First-principles data

With PBE0-D3(BJ), we obtain for the gas-phase reaction ScCl3(NCMe) → ScCl3 + MeCN (NCMe: acetonitrile) (remark: not checked against measurements) a BDE at 298 K of 130.8 kJ/mol and a ΔS(298 K, 1 bar) for the reaction of 135 J/(mol K).
With CCSD(T)//ωB97X-D3(BJ), we obtain for the gas-phase dissociative electron attachment e⁻ + VMe → V + CH3⁻ (remark: not checked against measurements; a ground state's spin is unsure) a thermodynamic threshold (T = 0 K) of 2.08 eV.
Calculations on an inhibitor layer of N,N-dimethylaniline (bound by PhNMe2 → C8H10N* + ½ H2) on clean TiN(100) (1.78 nm² supercell) with r²SCAN+rVV10 (remark: this method missed its lab check on layers' densities and losses; its electronic state is in doubt) yield a saturation coverage θ_sat (filled until no sites remain or further molecules gain over 0.5 eV less than the first) of 2.2 molecules per nm².
With ωB97X-D3(BJ), we obtain for the homogeneous gas-phase ligand-transfer reaction [Ni(allyl)(Cp)] + AlH3 → [NiH(Cp)] + AlH2(CH2CHCH2) a change in entropy from reactants to products at 298 K and 1 bar of 58.8 J/(mol K) and a ΣZPE(products) − ΣZPE(reactants) of -1.7 kJ/mol.
Calculations on gaseous SnMe3(OCH2CF3) (name: trimethyl(2,2,2-trifluoroethoxo)tin) with ωB97M-V without VV10//ωB97X-D3(BJ) yield a permanent dipole moment of 3.08 D.
With DD-RSH-CAM, we obtain for substitutional Ba in Ge (remark: an unsure finite-size correction; not converged with the cell's size; a charge may not be stable; unreliable, as a larger cell changes the relaxation energy greatly; this method missed its lab check on levels) a ⟨ħω⟩ (e⁻ capture, initial q = 0) of 15 meV.
With PBEsol, we obtain for the band of the bend of OH bonded to two Al and Hf (mixed with the skeletal bend at CH bonded to two C; the 3rd highest in wavenumber of 3 such; 3 modes per cell) at the reacting site after the step O-H* + Hf(MeCp)2Me(OMe) → O-Hf(MeCp)2(OMe)* + CH4 on α-Al2O3(0001) (hydroxylated, bridging OH: 15.3 nm⁻²) (cell area 1.4 nm²) (remark: not checked against measurements; the product may have lower forms) an infrared band strength per cell for out-of-plane polarisation of 14 km/mol.
With r²SCAN+rVV10, we obtain for a single fluorine adatom on a bare GaN(10-10) surface (remark: not checked against measurements) an energy change on adsorbing an isolated atom on the surface (negative if bound) of -3.955 eV.
With HSE06 ΔSCF on r²SCAN geometries, we obtain for an In atom (neighbours O at 2.07, 2.08, 2.09, 2.20 and 2.23 Å; nearest metal Ga at 2.95 Å; 3.64 Å from the defect) at interstitial H (charge +1; as a hydroxyl; nearest metals In at 2.4 Å, In at 2.6 Å, Ga at 2.7 Å, In at 3.1 Å and In at 3.3 Å) in a-In–Ga–Zn–O with cation ratio In:Ga:Zn = 2:2:1 (remark: not checked against measurements; a learned potential made the glass; includes a lasting rearrangement of the glass; without the cell's charged background, about 0.2 eV higher per unit of positive charge) an In 3d core-level binding energy shift relative to the In average in the defect-free film of 0.20 eV.
Calculations on Sb at the Hf position in tetragonal HfSiO4 in I41/amd, #141 (energetically preferred configuration in each charge state) with r2SCAN (remark: not checked against measurements) yield a minimum eigenvalue of the elastic dipole tensor P(q = +1), electron chemical potential at the VBM (positive for a defect that expands the host) of -6.7 eV, a middle eigenvalue of the elastic dipole tensor, charge state +1, EF at the valence band maximum (positive for lattice expansion) of -6.7 eV and a highest principal component of the elastic dipole tensor, P_max (charge state +1, Fermi level at the valence band maximum, positive for expansion of the host) of -3.2 eV.
With optB88-vdW//rev-vdW-DF2, we obtain for Si2H6* + F* → SiH3SiH2* + HF* on Ir(111) (11.6 F/nm² precoverage) (surface cell area 1.03 nm²) (remark: the same calculation in rev-vdW-DF2 missed its lab check on clean surfaces' barriers; a pose with a barely broken bond is lower; an adsorbate has partly split; an adsorbed state may be short-lived; it may split as it lands; only an estimate, as no saddle converged) an activation energy relative to the separately adsorbed reactants of 0.48 eV.
With LDA on r²SCAN+rVV10 geometries, we obtain for a vacuum-separated ZrO2 (100) slab containing 6 cation planes and constructed from the antipolar orthorhombic structure (space group Pbca) (Miller indices refer to a 10.1 × 5.3 × 5.1 Å cell, 1×2 supercell, clean surfaces) (remark: not checked against measurements) a surface energy σ (mean of both faces) of 1.95 J/m^2, an E_rel (reference: bulk monoclinic P21/c) of 568.9 meV per cation, a parent bulk phase energy with the monoclinic (P21/c) bulk set to zero of 26.4 meV per cation and a vacuum-level difference ΔE_vac between the two sides (absolute value) of 0.00 eV.